Simulation summary

Crystal, Space group, System, Theory, Remark, Result
CaGa₂As₂(101̄4) surface, "R3̄m, no. 166", "Ga termination above CaAs₂, from the bulk band edges", r2SCAN, -, electron affinity 2.96 eV
HfMn6Ge6, P6/mmm, dilute As solute, r2SCAN, it replaces Ge, heat of solution at saturation 0.56 eV; change of volume 1.5 Å³ per solute atom; solute moment 0.1 μB
Bi₃In₄S₁₀, "P1̄, no. 2", "substitutional fluorine impurity at the sulfur site (F_S), most favourable growth environment for this defect, position 2i, (x, y, z) = (0.38, 0.46, 0.67)", r²SCAN with HSE06 band edges, further charges may be stable, formation energy with Fermi level in mid gap 0.19 eV
Na2ZrGe2O7, P-1, "(011) surface, ending in O over Zr, from the bulk band edges", HSE06, -, electron affinity 1.22 eV
Y₆Ge₂Te₃S(112̄) surface, "C2/m, no. 12", 3 Y termination above Ge₂Te₃S, r²SCAN+rVV10, -, surface energy 0.77 J/m²
Mg₂CdS₃, "Fdd2, no. 43", substitutional indium impurity at the cadmium site (In_Cd), r²SCAN with HSE06 band edges, further charges may be stable, unpaired electrons (charge +1) 0.00; unpaired electrons (charge 0) 1
WMoS4, Amm2, "(010) surface, ending in 2 S over WMo, from the bulk band edges", HSE06, -, ionization potential 5.64 eV
YPdIn(112̄0) surface, "P6̄2m, no. 189", Y termination above 3 Pd, r2SCAN, -, work function 3.71 eV
Cd2SiAs4, Pnma, "Ge on As's site, site 4c at 0.11 0.25 0.43", r²SCAN with HSE06 band edges, -, transition level above valence band (0/-1) 0.02 eV; transition level below conduction band (0/-1) 0.75 eV
Cu₂HgSiTeS₃, "Cm, no. 8", "substitutional fluorine impurity at the sulfur site (F_S), Wyckoff site 4b, x = 0.35, y = 0.28, z = 0.21", r²SCAN with HSE06 band edges, further charges may be stable, transition level above valence band (+1/-1) 0.99 eV; transition level below conduction band (+1/-1) 0.22 eV
CuHg₂AlSe₄, "I4̄, no. 82", "neutral copper-site vacancy (V_Cu), Cu-rich limit", r²SCAN+rVV10, -, unrelaxed formation energy 0.68 eV
CsBa2Cr2F11, I4/mmm, "(001) surface, ending in Cr over 4 F, from the bulk band edges", HSE06, -, ionization potential 7.85 eV